According to r2SCAN meta-GGA, NbMoWPt2Si6 (#8) has a mean density of states in a window of roughly ±0.4 eV centred on EF of 0.434 states/eV per atom, a G_VRH of 73.48 GPa, a polycrystalline Young's modulus (Hill) of 195.9 GPa, an enthalpy of mixing ΔH_mix from the Cm end members NbMo2Pt2Si6 and NbW2Pt2Si6 of -0.079 meV per atom, a polycrystalline Poisson's ratio ν (Hill average) of 0.333 and a longitudinal sound velocity vl (polycrystalline) of 5.495 km/s.

At the r2SCAN meta-GGA level, neutral Bi_Sn in Sc4SnBiN2 (#187) (32-atom supercell) shows a mean density of states in a window of roughly ±0.4 eV centred on EF of 0.454 states/eV per atom.

According to DFT-LDA, As_Ge (site 2 of 6) in PbSi5Ge6 (#156) (1 out of 18) has a mean density of states in a window of roughly ±0.4 eV centred on EF of 0.206 states/eV per atom.

According to r2SCAN meta-GGA, neutral Vac_Sc (site 2 of 3) in Sc5AsSe4 (#71) (30-atom supercell) has a mean radial shift ⟨Δr⟩ of the defect's first neighbours (negative if inward) of 0.002 angstrom and a max. displacement of host atoms of 0.061 angstrom.

According to r2SCAN meta-GGA, Pd_Li in KLi2AcBi2 (#164) (1 out of 8) (remark: doubtful) has a ΔE_sub of 0.78 eV.

According to HSE06 hybrid DFT, a neutral Y vacancy in YRuZn4 (F-43m) (24-atom cell, from the pure elements) (remark: doubtful: it includes the strain energy of another functional's geometry) has a formation energy of 4.89 eV.

At the DFT (PBEsol) level, CoAg3Ti4 (#21) shows a mean density of states in a window of roughly ±0.4 eV centred on EF of 1.244 states/eV per atom.

At the DFT-LDA level, Mg2Hg2ZnS5 (#8) shows a calculated largest Eg near the Fermi energy of 0.994 eV and a calculated HOMO-LUMO energy gap ΔEHL of 0.994 eV.

According to vdW-DF2, neutral O_i in SnGe3Si6 (#44) (relative to the pure elements, supercell of 30 atoms) (remark: doubtful: it includes the strain energy of another functional's geometry) has a formation energy of -2.85 eV.

According to MACE-MPA-0 (machine-learned potential), a neutral Hf vacancy in Zn2HfO4 (Imma) (28-atom cell, from the pure elements) has a formation energy of 14.64 eV.

According to PET-MAD-S 1.6 (machine-learned potential), CaPt2GaSi (#129) has a cell volume per atom of 18.2 Å^3/atom.

According to HSE12s, a (001) slab of VGe2O6 (#15) (t_film = 7.8 Å) has a magnetization M of 0.11 μB per atom.